At the CCSD(T) with measured sublimation enthalpies level, the reaction 2 WOCl4(g) + 3 HCHO(g) → W(s) + WO2Cl2(g) + 3 CO(g) + 6 HCl(g) shows a reaction enthalpy ΔH at T = 298 K of 0.67 eV.

At the ωB97M(2) with measured sublimation enthalpies level, the reaction Ni(acac)2(g) + 16 O3(g) → Ni(s) + 10 CO2(g) + 7 H2(g) + 16 O2(g) (acac: acetylacetonate) (remark: the same calculation in ωB97M-V missed its lab check) shows a reaction enthalpy ΔH at T = 298 K of -61.70 eV.

According to ωB97M-V with measured sublimation enthalpies, the reaction Cu(P(CH3)3)Cp(g) + 15/2 N2O(g) → Cu(s) + P(CH3)3(g) + 5 CO(g) + 15/2 N2(g) + 5/2 H2O(g) (remark: this method missed its lab check) has a reaction enthalpy ΔH at T = 298 K of -20.19 eV.

According to ωB97M-V with measured sublimation enthalpies and rev-vdW-DF2's formation energy of the solid, the reaction ScCp2Cl(g) + 5/14 Si3H8(g) → ScSi(s) + 2 CpH(g) + 1/14 SiCl2(g) + 6/7 HCl(g) (remark: this method missed its lab check) has a reaction enthalpy ΔH at T = 298 K of 2.34 eV.

According to ωB97M(2) with measured sublimation enthalpies, the reaction Rh(C2H4)2(acac)(g) + 3/14 CH3OH(g) → Rh(s) + 5/7 Hacac(g) + 17/7 C2H4(g) + 3/14 HCHO(g) + 4/7 CO(g) (Hacac: acetylacetone (enol), acac: acetylacetonate) (remark: the same calculation in ωB97M-V missed its lab check) has a reaction enthalpy ΔH at T = 298 K of 0.85 eV.